First-principles data

α-quartz silica [P3$_2$21], fluorine–magnesium complex ($\mathrm{F_{O}}$–$\mathrm{Mg_{Si}}$), net spin 1 μB at charge 0 and 0 μB at charge -1 by HISS (remark: such values missed their lab check) → vertical emission energy if radiative (electron capture at charge 0) 4.74 eV, vertical photoionization energy (electron release from charge -1) 7.82 eV, vertical emission energy if radiative (hole capture at charge -1) 1.16 eV, vertical photoionization energy (hole release from charge 0) 4.23 eV
beta-gallium(III) oxide [C2/m], bismuth replacing gallium, on the Ga site with 6 O neighbours at a mean 2.00 Å, net spin 1 μB at charge +1 and 0 μB at charge 0 by HISS (remark: such values missed their lab check) → vertical emission energy if radiative (electron capture at charge +1) 1.59 eV, vertical photoionization energy (electron release from charge 0) 3.82 eV
anatase titanium dioxide, chromium replacing titanium, net spin 2 μB at charge 0 and 3 μB at charge -1 by DD-r2SCAN (remark: such values missed their lab check) → vertical emission energy if radiative (electron capture at charge 0) 0.95 eV, vertical photoionization energy (electron release from charge -1) 3.15 eV
3C-SiC [F-43m], Mn on Si's site, net spin 3 μB at charge 0 and 4 μB at charge -1 by HISS (remark: such values missed their lab check) → vertical emission energy if radiative (electron capture at charge 0) 0.67 eV, vertical photoionization energy (electron release from charge -1) 1.35 eV, vertical emission energy if radiative (hole capture at charge -1) 1.41 eV, vertical photoionization energy (hole release from charge 0) 2.09 eV
magnesium oxide (MgO), vanadium replacing magnesium, net spin 2 μB at charge +1 and 3 μB at charge 0 by r2SCAN meta-GGA (remark: such energies were too low in their lab check) → vertical emission energy if radiative (electron capture at charge +1) 1.41 eV, vertical photoionization energy (electron release from charge 0) 3.90 eV, vertical emission energy if radiative (hole capture at charge 0) 1.79 eV, vertical photoionization energy (hole release from charge +1) 4.29 eV
rutile tin dioxide [P4$_2$/mnm], magnesium replacing tin, net spin 2 μB at charge 0 and 1 μB at charge -1 by r2SCAN meta-GGA (remark: the spin is unsure; a lower electronic state was found; depends on the cell's size; such energies were too low in their lab check) → vertical emission energy if radiative (electron capture at charge 0) 1.41 eV, vertical photoionization energy (hole release from charge 0) 0.37 eV
hexagonal boron nitride, nitrogen monovacancy, net spin 0 μB at charge +1 and 1 μB at charge 0 by r2SCAN meta-GGA (remark: such energies were too low in their lab check) → vertical emission energy if radiative (electron capture at charge +1) 1.48 eV, vertical photoionization energy (electron release from charge 0) 2.92 eV, vertical emission energy if radiative (hole capture at charge 0) 1.87 eV, vertical photoionization energy (hole release from charge +1) 3.30 eV
ferroelectric orthorhombic hafnia, oxygen self-interstitial, net spin 0 μB at charge +2 and 1 μB at charge +1, in a metastable form at charge +2 by r2SCAN meta-GGA (remark: one charge is never the lowest (negative U); one charge would lose its carrier to a band; such energies were too low in their lab check) → vertical emission energy if radiative (electron capture at charge +2) 1.93 eV, vertical photoionization energy (hole release from charge +2) 3.01 eV